According to r2SCAN+rVV10, a (100)-oriented surface of As₁₆S₁₇ in P1 has an E_surf of 0.15 J/m^2.
At the r2SCAN+rVV10 level, a (10-2)-oriented surface of InSb₃Se₆ in P2₁/m shows an E_surf of 0.29 J/m^2.
According to r2SCAN meta-GGA, a (110)-oriented surface of SrAuIn₃ in I4mm has an E_surf of 0.68 J/m^2.
According to r2SCAN+rVV10, the (011) surface of Zn5In2Te8 in P2 has an E_surf of 0.53 J/m^2.
At the r2SCAN meta-GGA level, a (311)-oriented surface of MgCuP in F-43m (remark: may be polar) shows an E_surf of 0.86 J/m^2.
According to r2SCAN meta-GGA, the (011) surface of PrPd2Si in Pnma has an E_surf of 1.17 J/m^2.
At the r2SCAN+rVV10 level, the (110) surface of Hg3Bi4Sb2 in C2/m shows an E_surf of 0.39 J/m^2.
According to r2SCAN meta-GGA, a (01-12)-oriented surface of FeCo₃Al₂ in P-3m1 has an E_surf of 2.39 J/m^2.